First-principles data

Within PBE, MgCdTe₂ (space group R3m) (under biaxial strain of +1.5% in the (0001) plane) is found to have a mean electron effective mass of 0.11 electron masses.
Within PET-MAD-S 1.6 (machine-learned potential), Ta2W3VC6 (space group Cm) (-2% biaxial strain in the (010) plane) is found to have a volume of 10.3 Å³ per atom.
Within PBEsol, Tl₃SbTe₃ (space group R3m) (remark: doubtful) is found to have a density of 7.956 g/cm³, a lattice constant a of 10.26 Å and a lattice constant c of 7.678 Å.
Within PBEsol, Li₂GeWSe₆ (space group R3) is found to have a lattice constant a of 6.489 Å, a lattice constant c of 17.98 Å, a density of 5.654 g/cm³ and a mean distance to the nearest neighbour of 2.464 Å.
MgFeO3 (space group R-3) (+1% uniaxial strain along [0001]) was studied in PBEsol, where its net magnetic moment equals 0.40 μB per atom.
Within EAM (force field), FePtPdNi (space group Pmmm) (+2% uniaxial strain along [001]) is found to have a volume of 12.9 Å³ per atom.
GdScO₃ (space group P3m1) was studied in r²SCAN+rVV10, where its mean electron effective mass equals 1.01 electron masses.
GeSi₇ (space group Pm) (-2.4% [001] uniaxial strain) was studied in r2SCAN, where its lowest optical phonon at the zone centre (negative if imaginary) equals 88.88 cm⁻¹.